First-principles data

monoclinic ordered Co3Al2.5Ga1.5 (Pm), Pm site ordering, fraction of unlike pairs = 58% by DFT (LDA) (remark: doubtful: it includes the strain energy of another functional's geometry) => energy relative to the Pm order with 75% unlike pairs 2.925 meV/atom